We ran CCSD(T)//ωB97X-D3(BJ) on the gas-phase dissociation MoOCl(OiPr) → MoOCl + OiPr (remark: not checked against measurements; some of this molecule's thresholds have a large triples correction) and found that its 0 K bond dissociation energy is 4.29 eV.
When the gas-phase dissociation MgH(NiPr2) → MgH + NiPr2 is calculated with B2GP-PLYP-D3(BJ)//ωB97X-D3(BJ) (remark: not checked against measurements), the 0 K bond dissociation energy is 3.12 eV.
When the isolated-molecule dissociation PdF(acac) → PdF + acac (acac: acetylacetonato) is calculated with r2SCAN-D4//ωB97X-D3(BJ) (remark: not checked against measurements), the 0 K bond dissociation energy is 3.20 eV.
We ran B2GP-PLYP-D3(BJ)//ωB97X-D3(BJ) on the gas-phase dissociation Co(EtCp)F → CoF + EtCp (remark: not checked against measurements; a ground state's spin is unsure) and found that its 0 K bond dissociation energy is 3.69 eV.
When the gas-phase dissociation Cr(CO)4(NCMe) → Cr(CO)3(NCMe) + CO (NCMe: acetonitrile) is calculated with PBE0-D3(BJ)//ωB97X-D3(BJ) (remark: not checked against measurements), the 0 K bond dissociation energy is 1.40 eV.
When the gas-phase dissociation SeH(OSiMe3) → Se(OSiMe3) + H is calculated with r2SCAN-D4//ωB97X-D3(BJ) (remark: not checked against measurements), the 0 K bond dissociation energy is 2.90 eV.
When the gas-phase dissociation PMe2(NEtMe) → PMe2 + NEtMe is calculated with CCSD(T)//ωB97X-D3(BJ) (remark: not checked against measurements), the 0 K bond dissociation energy is 2.99 eV.
We ran B2GP-PLYP-D3(BJ)//ωB97X-D3(BJ) on the gas-phase dissociation Fe(CO)3(thf) → Fe(CO)3 + THF (thf: tetrahydrofuran) (remark: not checked against measurements; spin-contaminated) and found that its 0 K bond dissociation energy is 0.63 eV.
We ran CCSD(T)//ωB97X-D3(BJ) on vapor-phase SnCl3(O2CH) splitting into neutral SnCl3 and O2CH fragments (remark: not checked against measurements) and found that its 0 K bond dissociation energy is 3.84 eV.
When the gas-phase dissociation Co(CO)(NO)(py) → Co(NO)(py) + CO (py: pyridine) is calculated with ωB97M-V//ωB97X-D3(BJ) (remark: not checked against measurements; the double hybrid and the other functionals disagree; spin-contaminated), the 0 K bond dissociation energy is 1.23 eV.
When the gas-phase dissociation InMe(OtBu) → InMe + OtBu is calculated with CCSD(T)//ωB97X-D3(BJ) (remark: not checked against measurements), the 0 K bond dissociation energy is 2.01 eV.
We ran PBE0-D3(BJ)//ωB97X-D3(BJ) on the gas-phase dissociation MgCp(CF3) → MgCp + CF3 (remark: not checked against measurements) and found that its 0 K bond dissociation energy is 2.74 eV.
We ran B2GP-PLYP-D3(BJ)//ωB97X-D3(BJ) on the gas-phase dissociation PMe2(OiPr) → PMe2 + OiPr (remark: not checked against measurements) and found that its 0 K bond dissociation energy is 3.66 eV.
We ran PBE0-D3(BJ)//ωB97X-D3(BJ) on the gas-phase dissociation BMe2(OPh) → BMe(OPh) + CH3 (remark: not checked against measurements) and found that its 0 K bond dissociation energy is 4.31 eV.
When the gas-phase dissociation ZnEt(iPr) → ZnEt + iPr is calculated with CCSD(T)//ωB97X-D3(BJ) (remark: not checked against measurements), the 0 K bond dissociation energy is 2.76 eV.
When gas-phase HfCl3(NCO) fragmenting into HfCl2(NCO) and atomic chlorine is calculated with CCSD(T)//ωB97X-D3(BJ) (remark: not checked against measurements), the 0 K bond dissociation energy is 5.25 eV.
When the gas-phase dissociation PtMe3(NH2) → PtMe2(NH2) + CH3 is calculated with CCSD(T)//ωB97X-D3(BJ) (remark: not checked against measurements), the 0 K bond dissociation energy is 2.08 eV.
We ran r2SCAN-D4//ωB97X-D3(BJ) on the gas-phase dissociation AsH2(hmds) → AsH(hmds) + H (hmds: bis(trimethylsilyl)amido) (remark: not checked against measurements) and found that its 0 K bond dissociation energy is 2.74 eV.